Computed values

* Ga2AlSb3 (Cmc2_1), (100)-oriented surface, 19.4-Å-thick slab: HSE06 ionization potential 4.93 eV
* HfFeGe (P4/nmm), (001)-oriented surface, 6.2-Å-thick slab: HSE06 ionization potential 3.77 eV
* GaAl3P3As (P3m1), (11-20)-oriented surface, 7.8-Å-thick slab: HISS ionization potential 6.44 eV
* Sr3As2 (Immm), (010)-oriented surface, 8.9-Å-thick slab: LDA ionization potential 2.63 eV
* GaSe, sheet: mBEEF ionization potential 6.24 eV
* BaAgAsTe3 (P2_1/m), (110)-oriented surface, 3.9-Å-thick slab: rev-vdW-DF2 ionization potential 4.80 eV
* SrCuAs, (11-20) film, approximately 8 Å thick, indexed in the unit cell of the ordered structure: BLYP ionization potential 2.68 eV
* alpha-Na2UO4, (100)-oriented surface, 14.2-Å-thick slab: HSE06 ionization potential 6.71 eV